{"compound": "trigonal Ca₂GaZn₆", "space_group": "P3̄m1", "method": "DFT-r2SCAN", "volume [Å³ per atom]": 18.3}
{"compound": "Co3Ga16", "space_group": "Ccce", "method": "DFT-r2SCAN", "volume [Å³ per atom]": 15.6}
{"compound": "orthorhombic BaFHO", "space_group": "Pmn2₁", "method": "DFT-r2SCAN", "volume [Å³ per atom]": 17.5}
{"compound": "SrLa3Au2", "space_group": "Pmc21", "method": "DFT-r2SCAN", "volume [Å³ per atom]": 31.4}